Computed values

A surface Mo atom (bonded to 10 Mo, and to C of the adsorbate; level with the adsorbate-free surface's top heavy atom; one of 2 alike) beside intact adsorbed aniline on adsorbate-free Mo(110) (adsorbate coverage of 0.89 per nm²) was studied in PBEsol ΔSCF on r2SCAN+rVV10 geometries (remark: its lab check passed, but had no case like this), where its Mo 3d5/2 BE (vs. E_F, one-point calibration to experiment) equals 227.69 eV and its ΔBE(Mo 3d5/2) vs. the substrate peak equals -0.21 eV. O3 on pristine freestanding graphene (coverage 0.77 × 10¹⁴ cm⁻², molecular state) was studied in r2SCAN+rVV10, where its adsorption-induced deformation energy of the surface equals 0.00 eV, its distortion energy of the adsorbate, E_dist,ads equals 0.03 eV, its interaction energy between the distorted adsorbate and distorted surface equals -0.41 eV, its nonlocal correlation contribution to the adsorption energy (dispersion) equals -0.12 eV, its adsorption ΔZPE equals 0.01 eV and its maximum adsorbate vibrational wavenumber (harmonic approximation) equals 1126 cm⁻¹. Within scalar-relativistic r2SCAN, an isolated Mg⁰–Co⁰ atom pair (lowest state found, E(AB) − E(A) − E(B)) (remark: not checked against measurements) is found to have a pair potential V(r) at r = 0.45 Å of 875.6 eV, a pair potential V(r) at r = 0.5 Å of 641.8 eV, a pair potential V(r) at r = 0.6 Å of 369.1 eV and a pair potential V(r) at r = 0.7 Å of 226.6 eV. In2NiCa [Cmcm] (crystal structure from r2SCAN, cell edges a, c, b in order of increasing length) was studied in LAK, where its specific Sharvin conductance, (111) plane equals 0.530 ×10¹⁵ S/m². A Ga atom (neighbours O at 1.84, 1.84 and 1.88 Å; nearest metal Zn at 3.04 Å; 1.84 Å from the defect) with the most spin in its sphere at an O vacancy holding one H (charge 0; as H on metal; the missing O was bonded to 1 Ga and 2 Zn; nearest metals Ga at 1.8 Å, Zn at 1.9 Å, Zn at 2.1 Å, Zn at 2.8 Å and Zn at 3.8 Å) in InGaZnO4 in a low-density amorphous state at 5.24 g/cm³ was studied in LAK on r2SCAN geometries (remark: not checked against measurements; a learned potential made the glass; it may ionize in a larger cell; the isotropic part lacks core polarization; this form is never the stable one in HSE06), where its ⁶⁹Ga Fermi-contact hyperfine constant equals 1352 MHz, its smallest-magnitude ⁶⁹Ga A-tensor principal value equals 1300 MHz, its intermediate-magnitude principal value of the ⁶⁹Ga hyperfine tensor equals 1304 MHz and its largest-magnitude principal value of the ⁶⁹Ga hyperfine tensor equals 1451 MHz. The reaction Si-O + HBr → Si-Br + H-O of one molecule with one Si-O bond in methyl-terminated OSG (SiCOH) with Me/Si ≈ 0.67 (Si27C18O45H54 cell) (one 1.64 Å bond chosen for a low-energy final state, first coordination shell 3 O + 1 C around the attacked Si and 2 Si around the leaving O, whose bond angle is 134°) was studied in r2SCAN+rVV10 (remark: not checked against measurements; the glass is a bond-switching model), where its encounter complex energy relative to the infinitely separated molecule and glass equals -0.17 eV. A C atom (in C4H10Ga; bonded to 3 H and C; C-C 1.53 Å) of reacted GaEt3 (split into C4H10Ga (on W) and C2H5 (on W)) on adsorbate-free W(110) (adsorbate coverage of 0.88 per nm²) was studied in PBEsol ΔSCF on r2SCAN+rVV10 geometries (remark: not checked against measurements; other products may be lower; a charge-transfer final state, so the main line may lie higher), where its C 1s core-electron binding energy shift (ΔCEBE) from C bonded to 3 H and C in an isolated GaEt3 molecule, with the adsorbate-free slab's work function added equals -0.77 eV. an adlayer of Cp on Si-terminated NbSi2(10-12) (2.05 nm² cell) was studied in rev-vdW-DF2, where its work function at a coverage of 0.5 per nm² equals 4.65 eV, its mean net charge per adsorbate from Bader analysis, coverage 0.5 per nm² equals -0.64 e, its work function at a coverage of 1.0 per nm² equals 4.37 eV, its mean net charge per adsorbate from Bader analysis, coverage 1.0 per nm² equals -0.65 e, its work function at a coverage of 1.5 per nm² equals 4.28 eV and its mean net charge per adsorbate from Bader analysis, coverage 1.5 per nm² equals -0.63 e. gaseous GaH(NH3) (name: amminehydridogallium) was studied in ωB97M-V//ωB97X-D3(BJ) (remark: not checked against measurements; the ion is at best metastable; a dipole-bound anion wouldn't show in this basis), where its adiabatic electron affinity (optimised anion fragmented but still loosely held together) equals -0.12 eV. Within r²SCAN, an O atom (of a hydroxyl; neighbours In at 2.24 Å (which has 5 O), In at 2.33 Å (6 O), In at 2.37 Å (6 O), Zn at 2.49 Å (5 O); H at 0.972 Å; 0.97 Å from the defect) at interstitial H (charge +1; as a hydroxyl; nearest metals Zn at 2.5 Å, In at 2.7 Å, Zn at 2.7 Å, In at 2.8 Å and Zn at 2.8 Å) in amorphous mixed oxide of indium, gallium and zinc in the atomic proportions 3:1:1 (remark: not checked against measurements; a learned potential made the glass; without the cell's charged background, about 0.2 eV higher per unit of positive charge; with the core hole its sign may differ) is found to have an O 1s XPS binding energy shift (initial-state approximation) referenced to the mean of all O sites in the defect-free film of 0.41 eV and a defect-induced initial-state shift in the O 1s binding energy of the same atom of 0.98 eV. the reaction of Ti(N(CH3)2)2Cl2* with Al(CH3)2* to form Ti(N(CH3)2)2Cl* and Al(CH3)2Cl* on Al-terminated Al3Ti(110) was studied in r2SCAN+rVV10//rev-vdW-DF2 (remark: the same calculation in rev-vdW-DF2 missed its lab check; may include the slab's own magnetism; further bonds break past the saddle), where its transition-state energy relative to the separately adsorbed reactants equals 0.61 eV. A Hf atom (in C6H20Hf2N3O3; bonded to 3 O, and to 2 O of the surface) of the adsorbed product of the step Hf-O-H* + Hf(NMe2)4 → Hf-O-Hf(NMe2)3* + HNMe2 (earlier: HfCl4 binds at O-H and loses Cl as HCl, then H2O replaces the grafted group's Cl with OH, releasing HCl (three times)) on α-cristobalite SiO2(101) with 4.9 single silanols per nm² (coverage 0.61 per nm²) was studied in PBEsol ΔSCF on r2SCAN+rVV10 geometries (remark: not checked against measurements; the product may have lower forms; less sure, as electrons probably drifted into a level that the hole pulls down; less sure for a transition metal in a compound), where its BE(Hf 4f7/2) − BE(Hf 4f7/2, Hf bonded to 4 N in gaseous Hf(NMe2)4) equals 2.14 eV. Within HSE, a vacancy of O next to a vacancy of O in alpha-Al2O3 [R-3c] (charge +1, spin 1/2, about Ci symmetry, nucleus: O with 4 Al at 1.84 to 1.98 Å, 1.84 Å from the atom with the most spin, mean of 2 alike) is found to have a p-projected spin magnetization within the atom's PAW sphere of 0.009 electrons. Sn_W–V_S complex in free-standing monolayer 2H-WS2 was studied in rev-vdW-DF2 (remark: such values missed their lab check), where its trap level E_t − E_v (+1/0) equals 0.05 eV, its trap depth E_c − E_t (+1/0) equals 1.82 eV, its (+1/0) transition level referenced to vacuum equals -5.88 eV, its trap level E_t − E_v (0/-1) equals 0.93 eV, its trap depth E_c − E_t (0/-1) equals 0.93 eV and its (0/-1) transition level referenced to vacuum equals -5.00 eV. Within ωB97X-D3(BJ), gaseous CClBr3 (name: tribromochloromethane) is found to have a charge on the C atom from Hirshfeld population analysis (HPA) of -0.01 e, a charge on the Cl atom from Hirshfeld population analysis (HPA) of -0.01 e and a Hirshfeld charge on each Br atom of 0.01 e. the fragmentation of adsorbed AlH(CH3)Cl into AlHCl and CH3 adspecies on Al-terminated RuAl(100) was studied in optB88-vdW//rev-vdW-DF2 (remark: this method puts whole depositions too far uphill), where its reaction energy for separately adsorbed reactants and products equals 0.51 eV.